Calculations on TaW5 (space group Cmmm) with SCAN (remark: doubtful: it includes the strain energy of another functional's geometry) yield a ΔH_f of -0.04 eV atom⁻¹.

Calculations on ScGaO3 (space group R32) with MACE-MPA-0 (machine-learned potential) yield a ΔH_f of -2.79 eV atom⁻¹.

With DFT (PBEsol), we obtain for TiWO5 (space group Pm) (remark: doubtful: it relaxed to a cell whose proportions differ from the given one's by over 8%) a ΔH_f of -2.51 eV atom⁻¹.

With PET-MAD-S 1.6 (machine-learned potential), we obtain for SnMg4N4 (space group P-43m) a ΔH_f of -0.45 eV atom⁻¹.

Calculations on Si3CGe2 (space group I-4m2) with r2SCAN+rVV10 yield a ΔH_f of 0.28 eV atom⁻¹.

With DFT (PBE), we obtain for V8YSb5 (space group Pmmn) a ΔH_f of -0.03 eV atom⁻¹.

With optB86b-vdW, we obtain for BiSbTe4 (space group Pmn21) (remark: doubtful: it includes the strain energy of another functional's geometry) a ΔH_f of -0.04 eV atom⁻¹.

Calculations on SnTiPb2O6 (space group Pmm2) with vdW-DF-cx (remark: doubtful: it includes the strain energy of another functional's geometry) yield a ΔH_f of -2.10 eV atom⁻¹.